MACE-MPA-0 (machine-learned potential) run on (100)-oriented Zn2In3 surface (P4/mbm), 7.2 Å thick film finished: surface energy per unit area = 0.4 J/m^2
r²SCAN+SOC run on MgY2Rh3 (P-3m1) finished: near-Fermi-level density of states (DOS, window half-width ≈ 0.4 eV) = 0.338 states/eV per atom
DFT-r2SCAN run on SrAl2O4 (P63), P_O (site 2 of 4), 1 in every 24 substituted finished: total spin moment per cell = 1 Bohr magnetons, maximum local spin moment = 0.421 Bohr magnetons
GW (G0W0@HSE06) run on Cs2BrClF12 (R-3) finished: calculated band gap = 7.3 eV
DFT-r2SCAN run on HfCo6Zn5, (010)-oriented film, ~12 Å slab cut parallel to {110} of the cubic parent structure, with Hg occupying the outermost Zn sites finished: magnetization M = 0.6 μB per atom
HSEsol run on (001)-oriented ThPo2Br2 surface (C2/m), 13.5 Å thick film (remark: doubtful: the gap is so narrow that the bands may be crossed or inverted) finished: calculated band gap = 0.0 eV
DFT-HSE06 run on Nb4N5 (I4/m), (100) surface, 13.7 Å film (remark: doubtful: it includes the strain energy of another functional's geometry) finished: surface energy per unit area = 2.0 J/m^2
DFT-PBEsol run on Au8Sn (I4/mmm) finished: cell volume per atom = 18 Å³/atom
rev-vdW-DF2 run on (101)-oriented HfTa4Nb5 surface (P4/mmm), 6.4 Å thick film finished: work function φ = 4.0 eV
BEEF-vdW run on K2Ca2SbBi (P4mm), neutral K vacancy (next to 1 Sb), 24-atom cell finished: total spin moment per cell = 0.995 Bohr magnetons, maximum local spin moment = 0.070 Bohr magnetons
DFT-HSE06 run on FrPbBi (Imm2), (010) surface, 14.3 Å film finished: ionization potential (IP) = 3.6 eV
DFT-PBEsol run on NaCu4S4 (P-3m1) finished: near-Fermi-level density of states (DOS, window half-width ≈ 0.4 eV) = 0.264 states/eV per atom
DD-RSH-CAM run on LaCN2F (Cmcm) finished: calculated largest energy gap near the Fermi level = 5.091 eV, calculated E_LUMO − E_HOMO = 5.091 eV
TM run on Li12Cu3Se2Br13 (P1), near pair (remark: doubtful: it includes the strain energy of another functional's geometry) finished: defect pairing energy (negative when pairing is favourable) = 1.132 eV
DFT-PBEsol run on Ag7Cu (I4/mmm), neutral Va_Cu, calculated in a cell of 32 atoms finished: near-Fermi-level density of states (DOS, window half-width ≈ 0.4 eV) = 0.280 states/eV per atom
optPBE-vdW run on (100)-oriented YMnPdSi2 surface (I-4m2), 8.0 Å thick film finished: calculated band gap = 0.0 eV
DFT-r2SCAN run on RbK4CuO2Se (P4/mmm), Cs_Rb, 1 in every 4 substituted finished: lattice parameter a = 5.277 angstrom, unit-cell parameter c = 9.151 angstrom, average bond length at the dopant site (2 nearest neighbors) = 2.849 angstrom, relative change in volume per atom = 1.083 %
DFT-PBEsol run on (100)-oriented Cs2NiCl5 surface (I4mm), 14.4 Å thick film finished: surface energy per unit area = 0.1 J/m^2
DFT-HSE06 run on Pb2CdS3 (P-3m1), Se substituting for S (next to 3 Cd and 3 Pb), 1 in 27 finished: calculated largest energy gap near the Fermi level = 1.364 eV, calculated E_LUMO − E_HOMO = 1.364 eV
DFT-r2SCAN run on La2Ir4CoAs3 (P-4m2), neutral Va_Ir (site 2 of 3), calculated in a cell of 30 atoms finished: near-Fermi-level density of states (DOS, window half-width ≈ 0.4 eV) = 0.482 states/eV per atom, electron spin polarization in an energy window around E_F = -12.36 %, total spin moment per cell = 7.424 Bohr magnetons, maximum local spin moment = 2.144 Bohr magnetons
HISS run on ScHfZr2N (P2/m) finished: near-Fermi-level density of states (DOS, window half-width ≈ 0.4 eV) = 0.658 states/eV per atom
DFT-HSE06 run on SrIn2O4 (Fd-3m) finished: bulk modulus K = 131 GPa
DFT-HSE06 run on Sr4RhAg2, (110)-oriented film, film thickness ~13 Å, plane indexed on the ordered lattice, Ca replacing the outermost Sr atoms finished: calculated band gap = 0.0 eV
r²SCAN+D3(BJ) run on Janus SnSSe (P3m1), sheet, 5 layers finished: hole effective mass (harmonic mean over directions) = 0.429 m0
DFT-r2SCAN run on ordered Cd0.5Hg0.5S (I-42d), neutral Va_S, calculated in a cell of 32 atoms finished: average displacement of first-nearest-neighbor atoms away from the defect site = -0.145 angstrom, largest displacement of a host atom = 0.817 angstrom
r²SCAN+rVV10 run on ZnTa2O6 (Imm2), (100) surface, 11.3 Å film finished: surface energy per unit area = 1.4 J/m^2
DFT-r2SCAN run on BaPb2F5I (P4/nmm), Sn substituting for Pb (4-fold site), 1 in 8 finished: calculated largest energy gap near the Fermi level = 3.185 eV, calculated E_LUMO − E_HOMO = 3.185 eV
DFT-r2SCAN run on θ-MnN (I4/mmm), Cr_Mn, 1 in every 16 substituted finished: lattice parameter a = 2.972 angstrom, unit-cell parameter c = 4.153 angstrom, average bond length at the dopant site (6 nearest neighbors) = 2.090 angstrom, relative change in volume per atom = -0.283 %
mBJ run on C (Fd-3m), Ni substituting for C, 1 in 54 (remark: doubtful) finished: total spin moment per cell = 2 Bohr magnetons, maximum local spin moment = 1.032 Bohr magnetons
DFT-r2SCAN run on geikielite (MgTiO3) (R-3), Mn substituting for Ti, 1 in 14 finished: total spin moment per cell = 3 Bohr magnetons, maximum local spin moment = 2.607 Bohr magnetons
DFT-PBEsol run on LuCd, (110) film, about 13 Å thick, with Pd for the outermost Cd finished: calculated band gap = 0.0 eV
DFT-HSE06 run on PbSn2S2Se (Cmc21) finished: calculated lowest direct band-gap energy E_dir = 0.527 eV